Within transition-state theory on RPBE//r²SCAN+rVV10, the reaction O-H* + Si2Cl6 → O-Si(SiCl3)Cl2* + HCl (first ligand exchange; SiCl3 = trichlorosilyl) on chlorinated α-Al2O3(0001), with 5.1 terminal Cl and 5.1 bridging OH per nm² (1.37 nm² cell) (remark: r2SCAN+rVV10 missed its lab check on barriers) is found to have a common logarithm of the reaction rate in s⁻¹ per open site under 1 Torr of reactant gas at 100 °C of -61.0, a common logarithm of the reaction rate in s⁻¹ per open site under 1 Torr of reactant gas at 200 °C of -48.2, a common logarithm of the reaction rate in s⁻¹ per open site under 1 Torr of reactant gas at 300 °C of -39.9 and a common logarithm of the reaction rate in s⁻¹ per open site under 1 Torr of reactant gas at 400 °C of -34.0.

gaseous PtBr3 (name: platinum tribromide) was studied in binary-encounter-Bethe (BEB) theory on G0W0 levels//ωB97X-D3(BJ) (remark: not checked against measurements), where its Maxwellian electron-impact ionization rate coefficient at Te = 2 eV equals 6.5e-16 m³/s, its Maxwellian electron-impact ionization rate coefficient at Te = 3 eV equals 5.2e-15 m³/s, its Maxwellian electron-impact ionization rate coefficient at Te = 5 eV equals 3.2e-14 m³/s and its Maxwellian electron-impact ionization rate coefficient at Te = 10 eV equals 1.5e-13 m³/s.

An O atom (bonded to 3 Ga; 3.49 Å from the defect) (the higher in coupling of 2 such) at interstitial H (charge -1; as H on metal; nearest metals Ga at 1.7 Å, Ga at 1.9 Å, Ga at 2.8 Å, Ga at 3.2 Å and Ga at 3.3 Å) in Ga2O3 in the amorphous state was studied in r²SCAN (remark: such values missed their lab check; a learned potential made the glass; usually not the lowest form at this charge), where its C_Q (e²qQ/h) of ¹⁷O equals 5.27 MHz and its asymmetry parameter η of the electric field gradient tensor equals 0.84.

a CH3 adsorbate on Al-terminated Al3Ta(110) bearing 17.9 Ta atoms nm⁻² (1.4 nm² cell) was studied in r²SCAN+rVV10//rev-vdW-DF2 (remark: the same calculation in rev-vdW-DF2 missed its lab check on clean surfaces), where its adsorption energy, with more negative values meaning stronger binding equals -3.21 eV and its weakening of adsorption relative to the clean surface (positive if weaker) equals -1.27 eV.

Within r²SCAN, MgZnO2, Pmc2₁ phase, with 6.25% of Mg replaced by Sb (1.3 × 10^21 cm^-3) (ordered alloy, periodic array of neutral dopants, at the undoped r2SCAN lattice, site symmetry m) (remark: not checked against measurements; another form is close in energy, and other methods may prefer it) is found to have a Δ_SOC(EF − EC) for the undoped host with rigid bands at the same electron concentration n of 0.000 eV.

the transition state of the gas-phase oxidative addition Ir(Me-amd)(CO)2 + SiH2Cl2 → Ir(Me-amd)(SiH2Cl)Cl(CO)2 (singlet path; Me-amd: N,N'-dimethylacetamidinate) was studied in ωB97X-D3(BJ), where its imaginary frequency ν‡ (absolute value) equals 121 cm⁻¹ and its net charge of the first reactant fragment from Hirshfeld population analysis equals 0.20 e.

Within r²SCAN, vacancy-assisted diffusion of substitutional C on O sites in MgO (magnesium oxide) (Fm-3m, #225) (path: the lowest for long-range travel, charge -2) (remark: a rival form or path lies close; not checked against measurements) is found to have a ΔVm (> 0 if the migration barrier rises under compression) of 8.3 Å³, a lowest slope of migration energy vs. tensile biaxial strain in the (001) plane among hop orientations of -207 meV/%, a biaxial strain sensitivity of the activation energy for migration, (001) plane, tension positive, signed maximum over orientations of -76 meV/%, a smallest signed change in migration barrier per unit tensile strain over all orientations, uniaxial stress along [110] of -223 meV/% and a highest change in migration barrier per unit tensile strain over all orientations, uniaxial stress along [110] of 27 meV/%.

The etch step (*P)2(*PH)GaCl → the surface without it + GaCl(g) (GaCl leaving; once the site has reacted with 1 HCl) on clean GaP(110) (1.25 nm² cell) was studied in r²SCAN+rVV10 (remark: a structure isn't fully relaxed; it's only for a move to another site; its electronic state is in doubt; the saddle may be that of another motion), where its ZPE correction to the activation energy equals -0.07 eV.

Within HSE06, near-interface oxygen vacancy in a-HfO2/a-In2O3 (1.0 Å into the amorphous HfO2 from interface 1, at a site bonded to 3 Hf + 1 In) (remark: one site in one model) is found to have a total spin magnetisation in charge state 0 of 0.00 μ_B and a shortest distance between neighboring atoms across the vacancy, Hf-In, charge state 0 of 3.21 angstrom.

Within GGA-PBEsol, ZnO (P63mc) (wurtzite structure, under a constant hydrostatic tension of 2 GPa, in tension along [0001], other stresses relaxed, stress and strain counted from the hydrostatic state) is found to have a true tensile stress at 1% strain of 1.53 GPa, a true tensile stress at 2.5% strain of 3.93 GPa, a true tensile stress at 5% strain of 8.21 GPa, a true tensile stress at 7.5% strain of 12.8 GPa, a true tensile stress at 10% strain of 17.3 GPa and a true tensile stress at 12.5% strain of 21.5 GPa.

The etch step (*Si)(*SiH)Si(OH)2 + OH(g) → Si-O-Si, with the radical bridging the two atoms whose bond has parted (OH• breaking the Si-Si chain bond; once the site has reacted with 1 H2O) on Si(110) capped by a monolayer of H, one on each topmost Si (1.25 nm² cell) was studied in RPBE//r²SCAN+rVV10 (remark: not checked against measurements), where its reaction energy from the separated reactants to the product equals -1.83 eV.

Within RPBE//rev-vdW-DF2, AlH(CH3)2(a) → Al(CH3)2(a) + H(a) on Al-terminated RuAl(100) predosed to a coverage of 22.3 Ru atoms/nm² (1.07 nm² cell) (remark: the layer has a lower arrangement that the search missed; the program warned about an electronic state; the layer is metastable; the top lies below the separated reactants or products) is found to have a TS energy vs. gas-phase reactant of -2.90 eV and a change in transition-state energy from the clean surface, with both energies relative to the gas of -2.62 eV.

Within HSE06, a C atom occupying a Si lattice site adjacent to a Ti atom occupying a Si lattice site (C_{Si}–Ti_{Si}) in beta-silicon nitride (P63/m, #176) (net spin 1 μB at charge +1 and 0 μB at charge 0, in a metastable form at charge 0) (remark: such values missed their lab check) is found to have an emission FWHM at 0 K for electron capture in charge state +1 of 0.63 eV.

Within HSE06 on r²SCAN+rVV10 geometries, orthorhombic antipolar HfO2 (space group No. 61, Pbca) containing lanthanum on 12.5% of its cation sites and charge-balancing oxygen vacancies on 3.12% of its O sites (clamped to the polar phase's (111) plane at -2% biaxial strain, in its own lowest orientation, one quasi-random Hf28La4O62 cell) (remark: not checked against measurements) is found to have a calculated energy band gap (counting any defect levels) of 5.52 eV.

Within r²SCAN, InAlP2 (P-4m2) with 1.56% C substitution for P (3.4×10²⁰ cm⁻³) (ordered alloy, periodic array of neutral dopants, at the undoped r2SCAN lattice, no spin-orbit coupling) (remark: not checked against measurements) is found to have a number of free holes per dopant atom of 1.

An As interstitial defect (As_{i}) in ordered In0.5Al0.5P (P-4m2, #115) was studied in r²SCAN with HSE06 band edges (remark: a lower state may be missing; a charge may not be stable; an unsure finite-size correction), where its (3+/+) charge transition level above the VBM equals 0.06 eV and its (3+/+) charge transition level below the CBM equals 2.20 eV.